Simulation summary

* ordered PdTe1.5Se0.5 (space group P2_1), neutral V_Pd (next to 1 Se and 5 Te), 24-atom simulation cell, with respect to the elemental phases: vdW-DF-C09 (remark: doubtful: it includes the strain energy of another functional's geometry) formation energy E_f 0.96 eV
* La4CuZn (space group P4/mmm), neutral La-on-Cu antisite, 24-atom cell, from the pure elements: DFT (PBEsol) formation energy E_f 0.70 eV
* VCr3 (space group P4/mmm), neutral v_V, 32-atom host supercell, V-rich regime: DFT (PBEsol) formation energy E_f 4.05 eV
* Cs2RuCl2Br4 (space group I4/mmm), neutral Cl_Br, 36-atom simulation cell, with respect to the elemental phases: MS1 (remark: doubtful: it includes the strain energy of another functional's geometry) formation energy E_f -0.33 eV
* La6AlBi (space group P4/mmm), neutral Bi vacancy, 32-atom cell, from the pure elements: PET-OMat-S (machine-learned potential) formation energy E_f 3.17 eV
* NiAg2Al3 (space group P-6m2), neutral Al_i, 24-atom simulation cell, with respect to the elemental phases: hybrid DFT (HSE06) (remark: doubtful: it includes the strain energy of another functional's geometry) formation energy E_f 1.69 eV
* IrCo5Al2 (space group Amm2), neutral V_Ir, 32-atom simulation cell, with respect to the elemental phases: DFT (PBEsol) (remark: doubtful: the cells may differ in a second way, such as a distortion that only some of them made, so their differences needn't come from the stated change) formation energy E_f 1.81 eV
* Pt5Pd2Zn (space group C2/m), neutral V_Pt (next to 4 Pd, 6 Pt and 2 Zn), 32-atom simulation cell, with respect to the elemental phases: PET-OMat-S (machine-learned potential) formation energy E_f 1.25 eV
* Y6ZnSe5 (space group C2/m), neutral Zn_Se (site 3 of 3), 36-atom simulation cell, with respect to the elemental phases: DFT (PBEsol) formation energy E_f 3.27 eV
* URhSn (space group P-62m), neutral Sn_U, 27-atom simulation cell, with respect to the elemental phases: SevenNet-l3i5 (machine-learned potential) formation energy E_f 0.21 eV
* GaAl5N4P2 (space group Cm), neutral P vacancy (site 2 of 2), 24-atom cell, from the pure elements: DFT (PBEsol) formation energy E_f 2.38 eV
* Cd7ZnSeTe7 (space group R3m), neutral V_Cd (site 3 of 7), 48-atom simulation cell, with respect to the elemental phases: hybrid DFT (HSE06) (remark: doubtful: it includes the strain energy of another functional's geometry) formation energy E_f 3.43 eV
* Mg6GaSn (space group P4/mmm), neutral C_i, 32-atom simulation cell, with respect to the elemental phases: DFT-LDA formation energy E_f 0.67 eV
* BaCaRh2Ge2 (space group P4mm), neutral V_Rh, 24-atom simulation cell, with respect to the elemental phases: MACE-MPA-0 (machine-learned potential) formation energy E_f 1.91 eV
* MgB2C2 (space group Pnnm), neutral B vacancy, 60-atom cell, from the pure elements: rMS-RPBEl (remark: doubtful: it includes the strain energy of another functional's geometry) formation energy E_f 4.67 eV
* RuSn (space group Pm-3m), neutral Sn vacancy, 32-atom cell, Sn-rich: hybrid DFT (HSE06) (remark: doubtful: it includes the strain energy of another functional's geometry) formation energy E_f 1.29 eV